Simulation summary

P in place of one Ti atom 3.1 Å below the Si/Ti-terminated TiSi(210) surface, axes b < c < a, P relaxes off the site | BEEF-vdW on rescaled rev-vdW-DF2 geometries (remark: the same calculation in rev-vdW-DF2 missed its lab check on pure metals; metastable, as a structure with a displaced host atom lies lower) | substitution energy (P taken from gaseous PH3 minus 3/2 H2, Ti returned to solid Ti) 2.81 eV | segregation energy (from the like site 5.1 Å deep, negative if this site is favored) -0.60 eV
clean Pt(111), one impact of a neutral 6.8 eV Xe atom, incident at 30° from the normal, on a line that passes 1.91 Å from Pt at the top and 0.58 Å from Pt at the top, slab at 0 K, depths below the host's highest atom, negative above it | r²SCAN molecular dynamics (remark: one trajectory, not a mean) | kinetic energy of the slab (at 1.3 fs) 0.00 eV | kinetic energy of the slab (at 24 fs) 0.00 eV | kinetic energy of the slab (at 44.4 fs) 0.00 eV | kinetic energy of the slab (at 64.9 fs) 0.00 eV | kinetic energy of the slab (at 86.6 fs) 0.08 eV | kinetic energy of the slab (at 119.7 fs) 1.66 eV
Si(001)-(2×1) surface covered with adsorbed hydrogen, band of the Ge-H stretch of GeH bonded to two Si (one mode per cell) at the reacting site after the step H* + H* → H2(g) (with both atoms from the first of two neighbouring top atoms that aren't dimerised (SiH-H and GeH-H); each site atom also has an outer H), 2.4 nm² cell | r²SCAN+rVV10 (remark: not checked against measurements; this method's intensities are noisy on Si and Ge, and weak ones by twofold or more; the product may have lower forms) | infrared intensity (per cell, field normal to the surface) 25 km/mol
CH3CHCHC adsorbed on Si-terminated ZrSi2(021) (axes c < a < b) | optB88-vdW//rev-vdW-DF2 (remark: the same calculation in rev-vdW-DF2 missed its lab check) | formation energy (against CH4(g) and H2(g)) 3.33 eV
isolated neutral O–Ni atom pair, lowest electronic state found, relative to the separate atoms | scalar-relativistic LDA (remark: not checked against measurements) | interaction energy (0.4 Å apart) 877.1 eV | interaction energy (0.45 Å apart) 605.7 eV | interaction energy (0.5 Å apart) 423.7 eV | interaction energy (0.6 Å apart) 217.7 eV | interaction energy (0.7 Å apart) 118.8 eV | interaction energy (0.8 Å apart) 66.94 eV
an N vacancy near the interface of Si2N2O on Si(001), 1.7 Å into the amorphous Si2N2O from interface 2, at a site bonded to 3 Si, Fermi level at the VBM of Si, against N2 molecules | HISS (remark: one site in one model; a nearby site is lower; a lower state of another sort isn't counted; not checked against measurements) | formation energy (charge +1) 3.03 eV
amorphous InGaZnO4 of low density (4.75 g/cm³), Zn atom (neighbours O at 1.93, 1.97, 2.03 and 2.05 Å; nearest metal Zn at 2.99 Å), defect-free, quenched sample 1 | HSE06 ΔSCF on r²SCAN geometries (remark: not checked against measurements; a learned potential made the glass) | core-level Zn 2p binding-energy shift (relative to its element's mean in the defect-free film) -0.54 eV
amorphous Al2O3 surface with OH at an areal density of 7.2 nm⁻², Si atom (in I3Si; bonded to 3 I, and to O of the surface) of reacted SiI4 (split into I3Si (on O) and I (with no bond to the surface)), coverage 0.90 per nm² | r²SCAN ΔSCF on r²SCAN+rVV10 geometries (remark: not checked against measurements; one small patch, and a learned potential made the glass; the surface is metastable, as it has a lower form; other products may be lower) | core-level Si 2p3/2 binding-energy shift (relative to Si bonded to 4 I in gaseous SiI4) -0.97 eV | initial-state part of the Si 2p3/2 shift (relative to Si bonded to 4 I in gaseous SiI4) -0.43 eV | final-state (screening) part of the Si 2p3/2 shift (relative to Si bonded to 4 I in gaseous SiI4) -0.54 eV
F-doped stepped Ru(10-15) (one substitutional dopant in the top plane), F relaxes off the site | r²SCAN+rVV10 on rescaled rev-vdW-DF2 geometries (remark: the same calculation in rev-vdW-DF2 missed its lab check on pure metals) | substitution energy (F taken from gaseous HF minus ½ H2, Ru returned to solid Ru) -0.44 eV | segregation energy (from the like site 3.9 Å deep, negative if this site is favored) -4.83 eV
bare (111) surface of Cu2O, ordered monolayer of the phosphonic acid C6H6F9O3P (R-PO(OH)2 → RPO3H* + H*, R = 1H,1H,2H,2H-perfluorohexyl, H* on a surface anion), 2.15 molecules per nm², 2 per cell | rev-vdW-DF2 (remark: this kind of calculation missed its lab check; a non-stoichiometric surface may be more stable; a proton has passed between the heads, so the equation gives their average form; includes a rearrangement of the surface) | monolayer thickness (from the uncoated surface's top atom to the molecules', not counting H) 6.8 Å
diffusion of the interstitial C in bulk CsCl-type RuAl | DFT (r2SCAN) (remark: not checked against measurements) | migration barrier 1.72 eV
the gas-phase dissociative ionization e⁻ + AlH2(tBu) → AlH2 + tBu⁺ + 2 e⁻ | ωB97M-V//ωB97X-D3(BJ) (remark: not checked against measurements) | thermochemical threshold energy at 0 K 9.59 eV
clean W(110), reaction SiMe3Cl → C3H8ClSi* + H* (by C-H scission; SiMe3Cl = chlorotrimethylsilane), 1.13 nm² cell, gas at 10 Pa | transition-state theory on r²SCAN+rVV10 (remark: this method missed its lab check on sticking probabilities; with estimated vibrations) | Arrhenius activation energy of the reaction from the adsorbed state (250 °C) 0.43 eV | log10 of the prefactor of the reaction from the adsorbed state in s⁻¹ (250 °C) 12.2 | log10 of the rate constant of the reaction from the adsorbed state in s⁻¹ (250 °C) 8.1 | log10 of the reverse rate constant in s⁻¹ (250 °C) 0.0 | log10 of the reaction probability per collision (250 °C) -1.1
the gas-phase dissociative electron attachment e⁻ + YH2(OH) → YH2⁻ + OH | B2GP-PLYP-D3(BJ)//ωB97X-D3(BJ) (remark: not checked against measurements) | thermochemical threshold energy at 0 K 4.81 eV
amorphous In-Ga-Zn oxide (In:Ga:Zn = 2:2:1), Ga atom (bonded to 4 O; 3.18 Å from the defect) at interstitial H (charge -1; as a hydroxyl; nearest metals Ga at 2.7 Å, Zn at 2.7 Å, In at 2.9 Å, In at 2.9 Å and In at 3.1 Å) | DFT (r2SCAN) (remark: such values missed their lab check; a learned potential made the glass; metals trap two of the electrons, and in HSE06 such forms are almost never as stable as charge +1) | quadrupole coupling C_Q of ⁷¹Ga -12.1 MHz | field-gradient asymmetry η 0.49
CH2-bridged OSG (SiCOH) with CH2 at 25% of the bridging sites (modeled as Si32C16O48H32), one CO2 molecule, at one cell's bottleneck, in a ring of 8 Si, 2 C and 6 O atoms, centred 2.06 Å from the nearest atom of the undisturbed glass, closest contact C to H 2.25 Å, at the transition state | r²SCAN+rVV10 (remark: the glass is a bond-switching model) | harmonic wavenumber of the guest with the glass held still (highest mode) 2410 cm-1 | harmonic wavenumber of the guest with the glass held still (2nd highest mode) 1350 cm-1 | harmonic wavenumber of the guest with the glass held still (3rd highest mode) 630 cm-1 | harmonic wavenumber of the guest with the glass held still (4th highest mode) 620 cm-1 | harmonic wavenumber of the guest with the glass held still (5th highest mode) 290 cm-1 | harmonic wavenumber of the guest with the glass held still (6th highest mode) 210 cm-1